Computed values

HSE06 on r²SCAN geometries gives an O atom (bonded to 1 In and 2 Ga at 1.89 to 2.08 Å) in amorphous In-Ga-Zn-O (In:Ga:Zn = 3:2:1) (non-defective cell, melt-quench realization 6) (remark: such values missed their lab check; a learned potential made the glass) a NQCC C_Q for ¹⁷O of 5.62 MHz. HSE06 on r²SCAN geometries gives an O atom (bonded to 2 In and 1 Ga; 2.71 Å from the defect) at an O vacancy (charge 0; the missing O was bonded to 4 In; nearest metals In at 1.7 Å, In at 1.9 Å, In at 2.3 Å, In at 2.4 Å and Ga at 3.5 Å) in a-InGaO (In:Ga = 2:1) (remark: such values missed their lab check; a learned potential made the glass; it may ionize in a larger cell) a NQCC C_Q for ¹⁷O of 5.41 MHz. r²SCAN gives an O atom (bonded to 2 In and 2 Ga; to 1 In and 2 Ga without the defect; 2.42 Å from the defect) at interstitial H (charge -1; as H on metal; nearest metals Ga at 1.9 Å, Ga at 2.0 Å, In at 2.0 Å, Zn at 2.6 Å and In at 3.3 Å) in amorphous In-Ga-Zn-O (In:Ga:Zn = 2:3:1) (remark: such values missed their lab check; a learned potential made the glass; usually not the lowest form at this charge) a NQCC C_Q for ¹⁷O of 4.25 MHz and a η (EFG) of 0.45. HSE06 on r²SCAN geometries predicts that an O atom (bonded to 2 Ga and 1 Zn; 3.32 Å from the defect) at an O vacancy with one H 2.5 Å away (charge -1; as H on metal; the missing O was bonded to 1 Ga and 3 Zn; the metals nearest to the vacant site are Ga at 1.6 Å, Zn at 1.6 Å, Zn at 1.7 Å, Zn at 2.5 Å and Ga at 3.2 Å) in amorphous Ga-Zn oxide (Ga:Zn = 1:5) (remark: such values missed their lab check; a learned potential made the glass; metals trap two of the electrons, and in HSE06 such forms are almost never as stable as charge +1) has a NQCC C_Q for ¹⁷O of 5.16 MHz. LAK on r²SCAN geometries predicts that an O atom (bonded to 2 In and 2 Zn; 3.34 Å from the defect) at an O vacancy holding two H (charge 0; as two H on metals; the missing O was bonded to 1 In, 1 Ga and 2 Zn; nearest metals Ga at 1.8 Å, Zn at 2.1 Å, In at 2.4 Å, Zn at 2.6 Å and Ga at 3.3 Å) in amorphous In-Ga-Zn-O (In:Ga:Zn = 1:1:4) (remark: such values missed their lab check; a learned potential made the glass) has a NQCC C_Q for ¹⁷O of 3.01 MHz. LAK on r²SCAN geometries predicts that an O atom (bonded to 2 In and 1 Zn; 3.71 Å from the defect) at an O vacancy holding one H (charge -1; as H on metal; the missing O was bonded to 2 In and 2 Zn; nearest metals In at 1.4 Å, In at 2.3 Å, Zn at 2.4 Å, Zn at 3.1 Å and Zn at 3.1 Å) in amorphous In-Ga-Zn-O (In:Ga:Zn = 2:1:3) (remark: such values missed their lab check; a learned potential made the glass; it may ionize in a larger cell; metals trap two of the electrons, and in HSE06 such forms are almost never as stable as charge +1) has a NQCC C_Q for ¹⁷O of 4.51 MHz. r²SCAN gives an O atom (bonded to 3 Ga and 1 Zn; 3.28 Å from the defect) at interstitial H (charge +1; as a hydroxyl; nearest metals Ga at 2.4 Å, Ga at 2.5 Å, Zn at 2.5 Å, Ga at 2.6 Å and Ga at 3.4 Å) in a-GaZnO (Ga:Zn = 2:1) (remark: such values missed their lab check; a learned potential made the glass; includes a lasting rearrangement of the glass; the sign means little, as η is near 1) a NQCC C_Q for ¹⁷O of 2.22 MHz and a η (EFG) of 0.93. r²SCAN gives an O atom (bonded to 2 In and 1 Ga; to 3 In and 1 Ga without the defect; 3.33 Å from the defect) at an O vacancy with one H 4.1 Å away (charge -1; as H on metal; the missing O was bonded to 3 In and 1 Ga; the metals nearest to the vacant site are In at 1.6 Å, In at 1.7 Å, In at 2.5 Å, In at 3.3 Å and In at 3.4 Å) in amorphous In-Ga-Zn-O (In:Ga:Zn = 4:1:1) (remark: such values missed their lab check; a learned potential made the glass; it may ionize in a larger cell; metals trap two of the electrons, and in HSE06 such forms are almost never as stable as charge +1) a NQCC C_Q for ¹⁷O of -2.90 MHz and a η (EFG) of 0.66. HSE06 on r²SCAN geometries gives an O atom (bonded to 1 In and 2 Ga; 2.85 Å from the defect) at interstitial H (charge -1; as H on metal; nearest metals Ga at 1.6 Å, Ga at 2.9 Å, In at 3.4 Å, In at 3.4 Å and Ga at 3.5 Å) in a-InGaO (In:Ga = 1:5) (remark: such values missed their lab check; a learned potential made the glass; usually not the lowest form at this charge) a NQCC C_Q for ¹⁷O of 5.65 MHz. HSE06 on r²SCAN geometries predicts that an O atom (bonded to 2 In and 2 Zn; 3.03 Å from the defect) at interstitial H (charge -1; as H on metal; nearest metals In at 1.9 Å, Zn at 2.0 Å, In at 2.2 Å, In at 3.0 Å and In at 3.4 Å) in a-InZnO (In:Zn = 1:1) (remark: such values missed their lab check; a learned potential made the glass; usually not the lowest form at this charge; includes a lasting rearrangement of the glass) has a NQCC C_Q for ¹⁷O of 3.01 MHz. r²SCAN gives an O atom (of a hydroxyl; neighbours Ga at 1.86 Å (which has 5 O), In at 2.28 Å (5 O); H at 0.973 Å; 0.97 Å from the defect) at interstitial H (charge +1; as a hydroxyl; nearest metals Ga at 2.5 Å, In at 2.9 Å, In at 2.9 Å, Ga at 3.0 Å and Ga at 3.2 Å) in a-InGaO (In:Ga = 1:2) (remark: such values missed their lab check; a learned potential made the glass; the structure isn't a minimum in HSE06) a NQCC C_Q for ¹⁷O of 7.49 MHz and a η (EFG) of 0.76. r²SCAN predicts that an O atom (bonded to 4 Zn; 2.93 Å from the defect) at interstitial H (charge -1; as a hydroxyl; nearest metals Zn at 2.3 Å, Zn at 2.3 Å, Zn at 2.6 Å, In at 2.6 Å and In at 2.6 Å) in amorphous In-Zn oxide (In:Zn = 1:5) (remark: such values missed their lab check; a learned potential made the glass; metals trap two of the electrons, and in HSE06 such forms are almost never as stable as charge +1; the sign means little, as η is near 1) has a NQCC C_Q for ¹⁷O of -1.98 MHz and a η (EFG) of 0.98.